Computed values

Compound & Symmetry & Case & Method & Remark & Result \\
\hline
SrAg$_2$GaIn & Imm2, orthorhombic & - & r2SCAN & - & N(E) within ~0.2 eV of E$_F$ 0.419 states/eV per atom; direction-averaged Drude plasma frequency 5.215 eV; mean ρ$_0$ × λ over crystal directions 15.80 10⁻¹⁶ Ω m² \\
Ti$_3$Pd & Pm$\bar{3}$n, cubic & - & HSE06 & doubtful: the average over energy may be far from the value at the Fermi level itself, and can even change the other way & N(E) within ~0.2 eV of E$_F$ 0.849 states/eV per atom \\
ZnRuAs & P$\bar{6}$2m, hexagonal & - & PBEsol & - & N(E) within ~0.2 eV of E$_F$ 0.450 states/eV per atom \\
WAl & P4/nmm, tetragonal & - & LDA & - & N(E) within ~0.2 eV of E$_F$ 0.476 states/eV per atom; average v$_F$ 4.587 10⁵ m/s \\
WZnAl$_2$ & I$\bar{4}$m2, tetragonal & at 15 gigapascals & LDA+SOC & - & N(E) within ~0.2 eV of E$_F$ 0.117 states/eV per atom \\
ZrCuAg & I4mm, tetragonal & constrained to the ZrPdAg lattice & r2SCAN & - & N(E) within ~0.2 eV of E$_F$ 0.520 states/eV per atom; average v$_F$ 2.270 10⁵ m/s; direction-averaged Drude plasma frequency 1.838 eV; mean ρ$_0$ × λ over crystal directions 39.12 10⁻¹⁶ Ω m²; basal-plane ρλ 29.94 10⁻¹⁶ Ω m²; c-axis resistivity scaling figure of merit (ρ$_{0λ}$) 101.0 10⁻¹⁶ Ω m² \\
1T-hafnium ditelluride & - & at 1.5 gigapascals & rVV10 & - & N(E) within ~0.2 eV of E$_F$ 0.287 states/eV per atom; average v$_F$ 4.318 10⁵ m/s \\
YTiNbIr$_2$ & I$\bar{4}$m2, tetragonal & - & HSE06 & - & N(E) within ~0.2 eV of E$_F$ 0.510 states/eV per atom \\
Zr$_4$AgSnC$_2$ & P$\bar{6}$m2, hexagonal & - & LDA & - & N(E) within ~0.2 eV of E$_F$ 0.607 states/eV per atom \\
MoWN2 & P-6m2 & - & PBEsol & - & N(E) within ~0.2 eV of E$_F$ 0.664 states/eV per atom; average v$_F$ 4.756 10⁵ m/s \\
CsCl-type RhGa & - & - & MS-PBEl & - & N(E) within ~0.2 eV of E$_F$ 0.374 states/eV per atom; average v$_F$ 4.876 10⁵ m/s \\
NbPt2 & Immm & -1.6% biaxial strain in the (001) plane & SOGGA11 & - & N(E) within ~0.2 eV of E$_F$ 0.503 states/eV per atom; average v$_F$ 6.581 10⁵ m/s; E$_{strained}$ − E$_{unstrained}$ 12.53 meV per atom; ⟨σ$_∥$⟩ (tension positive) -7.912 GPa \\
Pd$_3$Cd & Pmm2, orthorhombic & - & HSEsol+SOC & - & N(E) within ~0.2 eV of E$_F$ 0.381 states/eV per atom; average v$_F$ 5.043 10⁵ m/s \\
BaPdSi$_3$ & I4mm, tetragonal & - & LDA & - & N(E) within ~0.2 eV of E$_F$ 0.355 states/eV per atom \\
Ti$_2$HfNbC$_4$ & P4mm, tetragonal & constrained to the Ti$_2$TaNbC$_4$ lattice & HSE06 & - & N(E) within ~0.2 eV of E$_F$ 0.167 states/eV per atom \\
Ru$_3$As$_2$ & P$\bar{3}$m1, trigonal & - & optB86b-vdW & - & N(E) within ~0.2 eV of E$_F$ 0.684 states/eV per atom \\